First-principles data

| compound | space group | case | theory | remark | result |
|---|---|---|---|---|---|
| GaAl$_5$Sb$_6$ | No. 6 | Vac$_\text{Al}^{×}$ center (site 4 of 5), 24-atom cell, from the pure elements | PBE+D3 | doubtful: it includes the strain energy of another functional's geometry | formation enthalpy 2.2 eV |
| ZrGeO$_4$ | No. 88 | - | PBE+rVV10L | doubtful: it includes the strain energy of another functional's geometry | formation energy from the elements -2.6 eV/atom |
| In4Se3S | R3m | - | PBE+D3(BJ) | - | harmonic average of the effective mass of holes over crystal directions 0.114 mₑ; G$_{Hill}$ 15.18 GPa; VRH-averaged elastic modulus E 38.60 GPa; elastic constant C$_{11}$ 65.99 GPa; elastic constant C$_{12}$ 21.48 GPa; elastic constant C$_{13}$ 14.61 GPa |
| ordered Sn$_{0.125}$Ge$_{0.75}$Si$_{0.125}$ | No. 156 | Vac$_\text{Sn}^{×}$ center, 32-atom cell, from the pure elements | BLYP | doubtful: it includes the strain energy of another functional's geometry | formation enthalpy 0.4 eV |
| AlGaZnO$_4$ | No. 74 | Au$_\text{Zn}$ center, 1 in 4 | DFT (r2SCAN) | - | calculated largest E$_g$ near the Fermi energy 1.613 eV; calculated energy separation between the highest filled and lowest empty states 0.000 eV |
| TiTa$_3$O$_8$ | No. 10 | - | DFT (PBEsol) | - | net magnetization 0.1 Bohr magnetons per atom |
| MgNiO2 | R-3m | - | DFT (PBE) | - | unit-cell parameter a 3.012 angstrom; c-axis lattice parameter 14.42 angstrom |
| (10$\bar{1}$0)-oriented HfTi$_2$N$_3$ surface | No. 164 | 8.0 Å film | MACE-MPA-0 (machine-learned potential) | - | γ$_{surf}$ 2.5 J/m² |
| Pb$_4$SnSe$_5$ | No. 139 | - | PET-OMat-S (machine-learned potential) | - | G$_{Hill}$ 22.41 GPa; VRH-averaged elastic modulus E 57.25 GPa; elastic constant C$_{11}$ 71.67 GPa; elastic constant C$_{12}$ 46.21 GPa; elastic constant C$_{13}$ 10.54 GPa; elastic constant C$_{33}$ 107.7 GPa |
| SnGe$_5$S$_3$Se$_3$ | - | 2D slab | rev-vdW-DF2 | doubtful: it includes the strain energy of another functional's geometry | E$_{mix}$ (reference: Sn$_2$SSe and Ge$_2$SSe sheets of the same type) -2.750 meV atom⁻¹ |
| Li2IrReO6 | R-3 | (11-20) surface, 10.3 Å film | DFT (PBE) | - | γ$_{surf}$ 1.2 J/m² |
| (010)-oriented TiMoSi$_2$ surface | No. 187 | 8.8 Å film | DFT (LDA) | - | work function φ 4.0 eV |